Simulation summary

| compound | symmetry | case | functional | result |
|---|---|---|---|---|
| SrTiO$_{3}$ | P4mm, no. 99 | +1.6% (001) biaxial strain, out-of-plane dimension fixed | r2SCAN | energy relative to the unstrained structure 8.225 meV per atom; direction-averaged in-plane stress σ$_{ip}$ (positive for tension) 6.604 GPa |
| ScGa2AlO6 | R3 | - | GW (G0W0 from PBE) | calculated minimum direct band gap 5.988 eV |
| Y2GaSn2Bi | Amm2 | - | PET-OMAD-S (machine-learned potential) | E$_{f}$ -0.58 eV per atom |
| Sc$_{2}$FeO$_{3}$S | P$\bar{6}$m2, no. 187 | ferromagnetic order | PBEsol | magnetic moment 0.55 μ_B/atom |